DFT results

Within r²SCAN-D4//PBE0-D3(BJ), the gas-phase reaction InCl2(NHiPr) → InCl2(NH2) + propene (remark: not checked against measurements) is found to have a reaction enthalpy at 298 K of 69.6 kJ/mol.

Within PW6B95-D3(BJ)//ωB97X-D3(BJ), the gas-phase oxygen transfer RhCp + N2O → RhOCp + N2 (remark: the same calculation in ωB97M-V missed its lab check on transition metals' reaction enthalpies) is found to have a reaction enthalpy at 298 K of -242.0 kJ/mol.

Within r²SCAN-D4//PBE0-D3(BJ), the gas-phase reaction Hf(MeCp)(OiPr)3 → Hf(MeCp)H(OiPr)2 + Me2CO (remark: not checked against measurements) is found to have a reaction enthalpy at 298 K of 202.5 kJ/mol.

the gas-phase reaction Mo(iPr-amd)3 + H2 → MoH(iPr-amd)2 + HiPr-amd (iPr-amd: N,N'-diisopropylacetamidinato) was studied in r²SCAN-D4//PBE0-D3(BJ) (remark: not checked against measurements), where its reaction enthalpy at 298 K equals 167.1 kJ/mol.

the gas-phase reaction Ir(EtCp)(chd) → Ir(cyclo[C(CH2)CHCHCHCH])(chd) + CH3 (chd: 1,3-cyclohexadiene) was studied in r²SCAN-D4//PBE0-D3(BJ) (remark: not checked against measurements), where its reaction enthalpy at 298 K equals 296.9 kJ/mol.

Within CCSD(T)//PBE0-D3(BJ), the gas-phase reaction AlMe2Cl + H2O → AlMe2(OH) + HCl (remark: not checked against measurements) is found to have a reaction enthalpy at 298 K of 27.2 kJ/mol.

Within ωB97M-V//PBE0-D3(BJ), the gas-phase reaction Ru(iPr-amd)3 + H2O → Ru(OH)(iPr-amd)2 + HiPr-amd (iPr-amd: N,N'-diisopropylacetamidinato) (remark: not checked against measurements) is found to have a reaction enthalpy at 298 K of 105.2 kJ/mol, a Gibbs energy of reaction at 298 K and 1 bar of 77 kJ/mol, a Gibbs energy of reaction at 500 K and 1 bar of 59 kJ/mol and a Gibbs energy of reaction at 700 K and 1 bar of 42 kJ/mol.

Within r²SCAN-D4//ωB97X-D3(BJ), the gas-phase oxygen transfer Ir(C2H4)Cp + N2O → IrO(C2H4)Cp + N2 (remark: the same calculation in ωB97M-V missed its lab check on transition metals' reaction enthalpies) is found to have a reaction enthalpy at 298 K of -192.3 kJ/mol.

Within r²SCAN+rVV10//PBE0-D3(BJ), the gas-phase reaction Pt(MeCp)(CH3)3 → Pt(CH3)3 + MeCp (remark: not checked against measurements) is found to have a reaction enthalpy at 298 K of 281.6 kJ/mol.

the gas-phase reaction Zn(C2H5)(dmap) → Zn(C2H5) + dmap (dmap: 1-dimethylamino-2-propoxide) was studied in ωB97M-V//PBE0-D3(BJ) (remark: not checked against measurements), where its reaction enthalpy at 298 K equals 407.6 kJ/mol.

Within ωB97M-V//PBE0-D3(BJ), the gas-phase reaction Al(N(CH3)2)(CH3)2 → Al(N(CH3)2)(CH3) + CH3 (remark: not checked against measurements) is found to have a reaction enthalpy at 298 K of 362.5 kJ/mol.

Within r²SCAN-D4//PBE0-D3(BJ), the gas-phase reaction Al(CH3)2Cp → Al(CH2)Cp + CH4 (remark: not checked against measurements) is found to have a reaction enthalpy at 298 K of 227.4 kJ/mol.